Crystal & Space group & System & Theory & Calculated band gap [eV] & experiment \\
\hline
3R-NbS$_2$ & - & (0001)-plane biaxial strain: +0.5% & HSEsol & 0.00 & unstrained NbS2 (2H, P63/mmc): band gap 0 eV (a metal, no gap) \\
trigonal Se & - & (0001)-plane biaxial strain: -3%, cell clamped out of plane & HSE06+D3(BJ) & 1.46 & unstrained Se (hexagonal, P3121): band gap 1.74 eV (300 K) \\
Cu$_3$TlS$_2$ & C2/m & - & HISS & 1.46 & - \\
Au$_4$KCs$_3$ & Pm$\bar{3}$m & using the Cs$_3$RbAu$_4$ cell parameters & B3PW91 & 2.74 & - \\